Simulation summary

alpha-alumina, vanadium incorporated on the Al sublattice, overall spin moment 0 μB when the defect charge is +2, 1 μB when it is +1 | HSE06 hybrid DFT (remark: such energies were too low in their lab check) | vertical emission energy if radiative (electron capture at charge +2): 5.43 eV | vertical photoionization energy (electron release from charge +1): 7.94 eV | vertical emission energy if radiative (hole capture at charge +1): 0.17 eV | vertical photoionization energy (hole release from charge +2): 2.69 eV
hexagonal lanthanum oxide (space group P3̄m1, trigonal), Fe incorporated on the La sublattice, overall spin moment 4 μB when the defect charge is -1, 3 μB when it is -2 | HISS (remark: it has rearranged away from the named sites; a lower electronic state was found; the host also self-traps holes; such values missed their lab check) | vertical emission energy if radiative (hole capture at charge -2): 3.35 eV
β-silicon nitride (space group P6₃/m, hexagonal), defect pair of H in an interstitial position and C incorporated on the N sublattice, N site with 3 Si ligands, mean bond length 1.73 Å, net spin moment 0 μB when the charge is +2 and 1 μB when it is +1, metastable geometry at charge +1 | DD-r2SCAN (remark: a lower electronic state was found; one charge is never the lowest (negative U); the pair isn't bound at some charges; such values missed their lab check) | vertical emission energy if radiative (electron capture at charge +2): 2.70 eV | vertical photoionization energy (hole release from charge +2): 4.25 eV
ordered Hf₀.₅Zr₀.₅O₂ (space group Pc, monoclinic), S incorporated on the O sublattice, O site, CN = 2 Hf + 1 Zr, ⟨d⟩ = 2.11 Å, M = 0 μB (q = +2) and 1 μB (q = +1), metastable geometry for q = +1 | DD-r2SCAN (remark: a lower electronic state was found; one charge is never the lowest (negative U); such values missed their lab check) | vertical emission energy if radiative (electron capture at charge +2): 0.74 eV
Si (silicon), defect pair of Ni in an interstitial position and As on a lattice site, overall spin moment 0 μB when the defect charge is +1, 1 μB when it is 0 | DD-r2SCAN (remark: the pair isn't bound at some charges; depends on the cell's size; such values missed their lab check) | vertical emission energy if radiative (electron capture at charge +1): 0.09 eV | vertical photoionization energy (electron release from charge 0): 0.12 eV | vertical emission energy if radiative (hole capture at charge 0): 1.03 eV | vertical photoionization energy (hole release from charge +1): 1.06 eV
monoclinic hafnium oxide, W in an interstitial position, overall spin moment 0 μB when the defect charge is +6, 1 μB when it is +5 | HISS (remark: an unsure charge correction; such values missed their lab check) | vertical emission energy if radiative (electron capture at charge +6): 4.25 eV | vertical photoionization energy (electron release from charge +5): 6.29 eV